compound & theory & specific interface energy γi [J/m²] \\
\hline
NiZn on 6H-SiC(0001) & DFT (r2SCAN) & 1.37 \\
LaTe/Ga₂AsP(001) metal-semiconductor junction & DFT (r2SCAN) & 0.15 \\